- reaction Cu(dmap)2* → Cu(dmap)* + dmap* on Al-terminated θ-CuAl2(001) precovered with 1.1 dmap per nm², 1.83 nm² cell, dmap: 1-dimethylamino-2-propoxide: rev-vdW-DF2 (remark: the surface itself rearranges) Cu-O distance in the transition state (breaking bond) 3.07 Å, magnitude of the transition state's imaginary frequency (rigid slab) 48 cm-1, net Bader charge on the adsorbate in the transition state -2.09 e, zero-point correction to the forward barrier -0.01 eV